Calculated properties

a-InGaZnO (In:Ga:Zn = 3:1:1), O atom (bonded to 2 In and 1 Zn; 3.66 Å from the defect) at an O vacancy holding one H (charge +1; as H on metal; the missing O was bonded to 1 In and 3 Zn; nearest metals Zn at 2.0 Å, Zn at 2.1 Å, Zn at 2.4 Å, In at 2.5 Å and In at 3.0 Å) by HSE06 on r2SCAN geometries (remark: such values missed their lab check; a learned potential made the glass) => ¹⁷O QCC (C_Q) 4.94 MHz
a-InGaZnO (In:Ga:Zn = 1:1:2), O atom (bonded to 2 In and 1 Zn; 2.68 Å from the defect) at interstitial H (charge +1; as a hydroxyl; nearest metals Zn at 2.2 Å, Zn at 2.5 Å, Zn at 2.5 Å, In at 2.7 Å and Zn at 3.1 Å) by LAK on r2SCAN geometries (remark: such values missed their lab check; a learned potential made the glass) => ¹⁷O QCC (C_Q) 4.51 MHz
a-InGaZnO4 at a low density of 5.24 g/cm³, O atom (bonded to 3 Ga and 1 Zn; to 1 In, 2 Ga and 1 Zn without the defect; 3.84 Å from the defect) at an O vacancy (charge +2; the missing O was bonded to 1 Ga and 2 Zn; nearest metals Zn at 1.9 Å, Zn at 2.0 Å, Ga at 2.2 Å, Zn at 3.3 Å and Ga at 3.5 Å) by HSE06 on r2SCAN geometries (remark: such values missed their lab check; a learned potential made the glass) => ¹⁷O QCC (C_Q) 4.76 MHz
a-InGaZnO (In:Ga:Zn = 1:2:1), O atom (bonded to 2 In and 1 Ga; 2.99 Å from the defect) at an O vacancy holding one H (charge +1; as H on metal; the missing O was bonded to 2 In and 1 Ga; nearest metals In at 2.0 Å, In at 2.1 Å, Ga at 3.0 Å, In at 3.3 Å and Zn at 3.3 Å) by r2SCAN (remark: such values missed their lab check; a learned potential made the glass) => ¹⁷O QCC (C_Q) 6.23 MHz, asymmetry parameter of the nuclear quadrupole interaction 0.59
a-InGaZnO (In:Ga:Zn = 3:1:2), O atom (bonded to 1 In and 2 Ga; 2.56 Å from the defect) at an O vacancy holding two H (charge 0; as two H on metals; the missing O was bonded to 2 In and 1 Ga; nearest metals Ga at 1.8 Å, In at 2.1 Å, In at 2.4 Å, Ga at 3.4 Å and Zn at 3.5 Å) by HSE06 on r2SCAN geometries (remark: such values missed their lab check; a learned potential made the glass) => ¹⁷O QCC (C_Q) 5.63 MHz
amorphous In2O3, O atom (bonded to 4 In; 3.92 Å from the defect) at interstitial H (charge -1; as a hydroxyl; nearest metals In at 2.7 Å, In at 2.7 Å, In at 2.8 Å, In at 3.0 Å and In at 3.1 Å) by LAK on r2SCAN geometries (remark: such values missed their lab check; a learned potential made the glass; it may ionize in a larger cell; metals trap two of the electrons, and in HSE06 such forms are almost never as stable as charge +1) => ¹⁷O QCC (C_Q) 2.47 MHz
amorphous In-Ga-Zn oxide (In:Ga:Zn = 2:1:3), O atom (bonded to 1 In and 2 Zn at 1.90 to 2.09 Å), defect-free, quenched sample 2 by r2SCAN (remark: such values missed their lab check; a learned potential made the glass) => ¹⁷O QCC (C_Q) 3.13 MHz, asymmetry parameter of the nuclear quadrupole interaction 0.47
amorphous In-Ga-Zn oxide (In:Ga:Zn = 3:2:1), O atom (bonded to 4 In; 3.81 Å from the defect) at an O vacancy holding one H (charge +1; as H on metal; the missing O was bonded to 2 In and 2 Ga; nearest metals Ga at 2.1 Å, In at 2.2 Å, In at 2.2 Å, Ga at 2.4 Å and In at 3.5 Å) by LAK on r2SCAN geometries (remark: such values missed their lab check; a learned potential made the glass; the sign means little, as η is near 1) => ¹⁷O QCC (C_Q) -1.82 MHz
amorphous In-Ga-Zn oxide (In:Ga:Zn = 10:1:1), O atom (bonded to 3 In and 1 Zn at 2.04 to 2.41 Å), defect-free, quenched sample 3 by HSE06 on r2SCAN geometries (remark: such values missed their lab check; a learned potential made the glass) => ¹⁷O QCC (C_Q) -1.31 MHz
amorphous In-Ga oxide (In:Ga = 1:2), O atom (bonded to 2 In and 1 Ga; 3.49 Å from the defect) at an O vacancy holding one H (charge +1; as H on metal; the missing O was bonded to 1 In and 2 Ga; nearest metals Ga at 1.9 Å, Ga at 2.0 Å, In at 2.3 Å, In at 3.3 Å and Ga at 3.5 Å) by LAK on r2SCAN geometries (remark: such values missed their lab check; a learned potential made the glass) => ¹⁷O QCC (C_Q) 5.26 MHz
a-InGaZnO (In:Ga:Zn = 2:2:1), O atom (bonded to 3 In and 1 Ga at 1.89 to 2.36 Å), sample 3, generated by quenching, no defect introduced by r2SCAN (remark: such values missed their lab check; a learned potential made the glass) => ¹⁷O QCC (C_Q) 4.57 MHz, asymmetry parameter of the nuclear quadrupole interaction 0.20
amorphous form of Ga2O3, O atom (bonded to 3 Ga at 1.82 to 2.04 Å), sample 1, generated by quenching, no defect introduced by HSE06 on r2SCAN geometries (remark: such values missed their lab check; a learned potential made the glass) => ¹⁷O QCC (C_Q) 4.91 MHz
amorphous In-Ga-Zn oxide (In:Ga:Zn = 5:1:3), O atom (neighbours Ga at 1.81 Å (which has 4 O), Zn at 1.93 Å (4 O), In at 2.08 Å (5 O); 2.86 Å from the defect) at an O vacancy holding one H (charge +1; as H on metal; the missing O was bonded to 2 In, 1 Ga and 1 Zn; nearest metals Ga at 2.0 Å, In at 2.3 Å, In at 2.5 Å, Zn at 2.5 Å and In at 3.4 Å) by LAK on r2SCAN geometries (remark: such values missed their lab check; a learned potential made the glass) => ¹⁷O QCC (C_Q) 4.13 MHz, asymmetry parameter of the nuclear quadrupole interaction 0.28
a-InGaZnO (In:Ga:Zn = 1:3:2), O atom (bonded to 1 In and 2 Ga; 3.02 Å from the defect) at interstitial H (charge -1; as H on metal; nearest metals Ga at 1.6 Å, Ga at 2.5 Å, Zn at 2.8 Å, Zn at 2.9 Å and Zn at 3.4 Å) by r2SCAN (remark: such values missed their lab check; a learned potential made the glass; usually not the lowest form at this charge; includes a lasting rearrangement of the glass) => ¹⁷O QCC (C_Q) 5.89 MHz, asymmetry parameter of the nuclear quadrupole interaction 0.15
a-InGaZnO (In:Ga:Zn = 5:1:6), O atom (bonded to 2 In and 2 Zn; 3.05 Å from the defect) at interstitial H (charge -1; as H on metal; nearest metals Zn at 1.7 Å, Zn at 1.8 Å, Zn at 2.7 Å, Zn at 3.1 Å and Zn at 3.2 Å) by LAK on r2SCAN geometries (remark: such values missed their lab check; a learned potential made the glass; usually not the lowest form at this charge) => ¹⁷O QCC (C_Q) -2.21 MHz
amorphous In-Ga oxide (In:Ga = 1:1), O atom (bonded to 1 In and 2 Ga; 3.72 Å from the defect) at interstitial H (charge -1; as H on metal; nearest metals Ga at 1.7 Å, In at 2.0 Å, Ga at 3.3 Å, In at 3.3 Å and In at 3.4 Å) by LAK on r2SCAN geometries (remark: such values missed their lab check; a learned potential made the glass; usually not the lowest form at this charge) => ¹⁷O QCC (C_Q) 4.65 MHz
a-InGaZnO (In:Ga:Zn = 2:1:1), O atom (bonded to 3 In and 1 Zn; 3.50 Å from the defect) (the lower in coupling of 2 such) at an O vacancy (charge 0; the missing O was bonded to 2 In and 1 Ga; nearest metals Ga at 1.6 Å, In at 1.7 Å, In at 2.2 Å, Zn at 3.8 Å and In at 3.9 Å) by LAK on r2SCAN geometries (remark: such values missed their lab check; a learned potential made the glass) => ¹⁷O QCC (C_Q) 2.06 MHz
amorphous In-Zn oxide (In:Zn = 2:1), O atom (bonded to 2 In and 1 Zn at 1.92 to 2.07 Å), defect-free, quenched sample 1 by r2SCAN (remark: such values missed their lab check; a learned potential made the glass) => ¹⁷O QCC (C_Q) 5.40 MHz, asymmetry parameter of the nuclear quadrupole interaction 0.55
amorphous indium zinc oxide with an atomic In:Zn ratio of 1:2, O atom (bonded to 1 In and 3 Zn; 3.05 Å from the defect) at interstitial H (charge -1; as H on metal; nearest metals Zn at 1.6 Å, Zn at 1.8 Å, Zn at 2.3 Å, Zn at 3.1 Å and In at 3.3 Å) by HSE06 on r2SCAN geometries (remark: such values missed their lab check; a learned potential made the glass; usually not the lowest form at this charge; includes a lasting rearrangement of the glass) => ¹⁷O QCC (C_Q) 2.40 MHz
amorphous indium zinc oxide with an atomic In:Zn ratio of 1:3, O atom (bonded to 2 In and 2 Zn; 2.75 Å from the defect) at an O vacancy (charge +2; the missing O was bonded to 2 In and 1 Zn; nearest metals In at 2.3 Å, Zn at 2.3 Å, In at 2.7 Å, Zn at 2.8 Å and Zn at 2.9 Å) by HSE06 on r2SCAN geometries (remark: such values missed their lab check; a learned potential made the glass) => ¹⁷O QCC (C_Q) -2.06 MHz
amorphous In-Ga-Zn oxide (In:Ga:Zn = 1:3:6), O atom (bonded to 1 Ga and 3 Zn at 1.86 to 2.46 Å), defect-free, quenched sample 4 by HSE06 on r2SCAN geometries (remark: such values missed their lab check; a learned potential made the glass) => ¹⁷O QCC (C_Q) -3.19 MHz
amorphous indium gallium oxide with an atomic In:Ga ratio of 3:1, O atom (bonded to 4 In at 2.15 to 2.29 Å), sample 3, generated by quenching, no defect introduced by r2SCAN with semicore states (remark: such values missed their lab check; a learned potential made the glass) => ¹⁷O QCC (C_Q) 4.74 MHz
a-InGaZnO (In:Ga:Zn = 2:1:2), O atom (bonded to 3 In and 1 Zn; 3.06 Å from the defect) at an O vacancy holding one H (charge -1; as H on metal; the missing O was bonded to 3 In; nearest metals In at 2.1 Å, In at 2.1 Å, In at 2.2 Å, Ga at 3.3 Å and In at 3.3 Å) by HSE06 on r2SCAN geometries (remark: such values missed their lab check; a learned potential made the glass; metals trap two of the electrons, and in HSE06 such forms are almost never as stable as charge +1) => ¹⁷O QCC (C_Q) 1.96 MHz
amorphous In-Ga-Zn oxide (In:Ga:Zn = 1:1:4), O atom (bonded to 1 In, 1 Ga and 2 Zn; 3.47 Å from the defect) at interstitial H (charge +1; as a hydroxyl; nearest metals Zn at 2.5 Å, In at 2.6 Å, Ga at 2.7 Å, In at 2.8 Å and Zn at 2.9 Å) by LAK on r2SCAN geometries (remark: such values missed their lab check; a learned potential made the glass) => ¹⁷O QCC (C_Q) 3.08 MHz